Calculated properties

crystal & symmetry & system & theory & remark & surface energy per unit area [J m⁻²] \\
\hline
CuAl3O6 & R-3 & (01-18)-oriented surface & r²SCAN+U & - & 1.7 \\
YZrNi2 & P2_1/m & (0 0 1)-oriented surface, non-spin-polarized & r2SCAN & - & 1.4 \\
TiTa2N3 & P6_3/mmc & (10-12)-oriented surface & r2SCAN & - & 2.4 \\
TiVO4(OH) & P21/c & (100) surface & r²SCAN+U & - & 0.4 \\
LaIr & I4_1md & (1 1 2)-oriented surface & r2SCAN & perhaps lowered by a distortion & 0.3 \\
phenakite-type Be2GeO4 & - & (01-12)-oriented surface & r2SCAN & - & 1.4 \\
Pb2Sc5Zr2N6 & P6_3/mmc & (0001)-oriented surface & r²SCAN+rVV10 & - & 0.4 \\
KWO3 & Pm-3m & (100) surface & r2SCAN & - & 1.1 \\
ZrSe2 & P63/mmc & (11-22) surface & r2SCAN & - & 0.6 \\
calcium metaborate (CaB2O4) & P6_3 & (10-10)-oriented surface & r2SCAN & - & 1.3 \\
yttrium dioxycarbonate (Y2O2(CO3)) & C2/c & (3 1 -4)-oriented surface & r2SCAN & - & 1.2 \\
ZrNi4Ge2 & P4_2/mnm & (1 0 1)-oriented surface, non-spin-polarized & LDA & - & 2.3 \\
trippkeite (copper(II) metaarsenite) & - & (3 1 0)-oriented surface & r²SCAN+U+rVV10 & - & 0.4 \\
CsPa3O2N4 & P2_1/m & (0 0 1)-oriented surface & r²SCAN+rVV10 & - & 0.5 \\
Cu3Si2 & R-3m & (01-15) surface & r2SCAN & - & 0.8 \\
SnSbO4 & Cmmm & (1 1 0)-oriented surface & r²SCAN+rVV10 & - & 0.2 \\
YPt2Sn & P63/mmc & (10-13) surface & r2SCAN & - & 1.3 \\
K2Ba6Ge4Te5 & C2 & (011) surface & r²SCAN+rVV10 & - & 0.5 \\
niccolite (nickel monoarsenide) & - & (20-21)-oriented surface, non-spin-polarized & PBEsol & - & 1.0 \\
Hf2W3Al & P6_3/mmc & (11-20)-oriented surface & r2SCAN & - & 2.7 \\
Ru3Rh & P2_1/m & (0 0 1)-oriented surface & r2SCAN & - & 2.4 \\
Y2OsPtAl2 & Pmc21 & (102) surface & r2SCAN & - & 1.4 \\
Zr3SiO8 & I-42m & (1 1 0)-oriented surface & r2SCAN & - & 1.5 \\
MgHgS2 & I-42d & (100) surface & r2SCAN & perhaps lowered by a distortion & 0.5 \\